DFT results

an interstitial N2 molecule in amorphous In-Zn oxide (In:Zn = 1:3), mean over sites beside voids by DD-PBE0 (remark: a learned potential made the glass; not checked against measurements; a lower hop is often missed; one hop doesn't show how mobile it is; the sites that gave a value needn't be typical) → E_mig of the lowest-barrier single jump of N2 at q = 0 1.47 eV